Simulation summary

Formula & System & Theory & Remark & Result \\
\hline
otherwise clean (11-20)-oriented GaN surface & reaction H2O(g) + C2H5* → OH* + C2H6(g) (exchange with a surface group; the molecule's H atom bonds to the surface group's C atom, and the rest of the molecule stays on the surface) at a surface Ga atom, adjacent N-H group, surface supercell of 1.14 nm² & transition-state theory on r2SCAN+rVV10 & not checked against measurements & lg(r/s⁻¹) per free surface site, gas → TS, 1 Torr, 700 °C 3.5; lg(r/s⁻¹) per free surface site, gas → TS, 1 Torr, 900 °C 3.4; lg(r/s⁻¹) per free surface site, gas → TS, 1 Torr, 1100 °C 3.3; log10 k$_{ads}$→TS (k in s⁻¹) at 700 °C 6.9; log10 k$_{ads}$→TS (k in s⁻¹) at 900 °C 8.0; log10 k$_{ads}$→TS (k in s⁻¹) at 1100 °C 8.8 \\
(0001) surface of β-Si$_3$N$_4$ terminated by NH$_2$ (6.0 nm⁻²) and NH (6.0 nm⁻²) & etch step (*N)2(*NH)SiCl + Cl2(g) → (*N)(*NH)SiCl2 + *NCl (Cl2 breaking the Si-N back bond (to *N)), 1.50 nm² supercell & transition-state theory on RPBE//r2SCAN+rVV10 & r2SCAN+rVV10 missed its lab check on barriers; a lower path may exist & common logarithm of the rate in s⁻¹ per empty site for crossing the barrier from the gas at 1 Torr and 25 °C -64.8; common logarithm of the rate in s⁻¹ per empty site for crossing the barrier from the gas at 1 Torr and 250 °C -36.3; common logarithm of the rate in s⁻¹ per empty site for crossing the barrier from the gas at 1 Torr and 600 °C -21.0; log10 of the elementary-step rate constant in s⁻¹ from the adsorbed state at T = 25 °C -55.4 \\